DFT results

* Sb$_2$SeTe$_2$ [R3m], uniaxial strain ∥ [11-20]: +1%: r²SCAN+D3(BJ) cell parameter a 4.195 angstrom, unit-cell edge length c 30.03 angstrom, mass density 6.248 g/cm3, average distance from each atom to its closest neighbor 2.943 angstrom, shortest Sb nearest-neighbour distance 2.811 angstrom, maximum distance from Sb to its first-shell neighbors 3.175 angstrom
* Sr2HfPbO6 [Amm2]: DFT-LDA cell parameter a 8.246 angstrom, unit-cell edge length b 5.844 angstrom, unit-cell edge length c 5.858 angstrom, mass density 7.729 g/cm3, average distance from each atom to its closest neighbor 2.149 angstrom